α-cristobalite SiO2(101) with 4.9 single silanols per nm², reaction Sn-O-H* + Ti(OMe)4 → Sn-O-Ti(OMe)3* + MeOH (next cycle's ligand exchange; following O-H* + SnCl4 → O-SnCl3* + HCl and then O-SnCl3* + H2O → O-SnCl2(OH)* + HCl and then O-SnCl2(OH)* + H2O → O-SnCl(OH)2* + HCl and then O-SnCl(OH)2* + H2O → O-Sn(OH)3* + HCl; the grafted Sn is bonded to one O and one OH of the surface), 1.63 nm² cell by HSE06-D3(BJ)//r²SCAN+rVV10 with a ωB97M-V cluster correction (remark: not checked against measurements; the starting surface has a lower form) -> reactant adsorption energy (negative if bound) -2.02 eV